Calculated properties

[r2SCAN meta-GGA] Si diffusion along the Σ17 (530)[001] symmetric tilt grain boundary in bcc W (remark: this method missed its lab check): segregation energy from its most stable site in bulk W (negative if bound) = -1.31 eV